Calculated properties

At the r2SCAN+rVV10 level, CrTlCl3 (C2/c) shows a ΔEf of -1.37 eV atom⁻¹.
At the r2SCAN meta-GGA level, CoNaO2 (Fd-3m) shows a ΔEf of -1.55 eV atom⁻¹.
According to GGA-PBE, In3MgEu (I-4m2) has a ΔEf of -0.31 eV atom⁻¹.
According to HSE06 hybrid DFT, TiCu2O3 (C2/m) has a ΔEf of -1.79 eV atom⁻¹.
According to r2SCAN meta-GGA, Rh12Fe3Ce (R-3m) has a ΔEf of -0.20 eV atom⁻¹.
According to r2SCAN+D4, Te2SO7 (Pmn21) has a ΔEf of -1.25 eV atom⁻¹.
According to r2SCAN meta-GGA, Bi2Pm4O9 (C2/m) has a ΔEf of -2.89 eV atom⁻¹.
According to r2SCAN+U, MnCo2O4 (I-4) has a ΔEf of -1.31 eV atom⁻¹.